Calculated properties

r2SCAN+rVV10 gives the reaction O-WF5* + glycol → O-WF4(OCH2CH2OH)* + HF (co-reactant's ligand exchange; following O-H* + WF6 → O-WF5* + HF; the grafted W is bonded to one O of the surface) on α-cristobalite SiO₂(101) surface with 4.9 single silanol groups/nm² (periodic cell with a 1.63 nm² cross section) a TS bond length of the new W-O bond of 2.01 Å, a TS bond length of the new H-O bond of 1.04 Å, a TS bond length of the new H-F bond of 1.29 Å, an interatomic O-H distance at the TS for the shorter of two bonds that break of 1.08 Å, a transition-state O-H bond length, longer of the two bonds broken of 1.52 Å and a TS bond length of the scissile W-F bond of 2.08 Å.